We ran PBE, averaged at 300 K on Cs₂GeI₄ (Cmcm) and found that its mean hole mass is 0.43 mₑ. When InTe (R3m) is calculated with a calculation of effective masses (r2SCAN on HSE06's structure, without spin-orbit coupling), the mean hole mass is 0.471 mₑ, the density-of-states mass of the electrons is 0.148 mₑ, the electron mass in the lightest direction is 0.14 mₑ, the electron mass in the heaviest direction is 0.192 mₑ, the electrons' distance to the next band at their edge is 1.12 eV and the density-of-states mass of the holes is 0.926 mₑ. Experiment gives InTe (tetragonal, I4/mcm) a hole mass of 0.26 m_e and an electron mass of 0.09 m_e. We ran r2SCAN, averaged at 300 K on Si₁₂O₂₃ (P1) and found that its mean hole mass is 0.88 mₑ. We ran r2SCAN, averaged at 300 K on TlBiTe2 (R-3m) and found that its mean hole mass is 0.18 mₑ. We ran r2SCAN+rVV10, averaged at 300 K on InSiTe3 (R-3) and found that its mean hole mass is 0.68 mₑ. We ran r2SCAN, averaged at 300 K on GaSnO(BO₃) (Pnma) and found that its mean hole mass is 1.79 mₑ. When K₂CN₂ (C2/m) is calculated with r2SCAN+rVV10, averaged at 300 K, the mean hole mass is 3.83 mₑ. We ran r2SCAN, averaged at 300 K on MgTiN₂ (R3̄m) and found that its mean hole mass is 0.49 mₑ.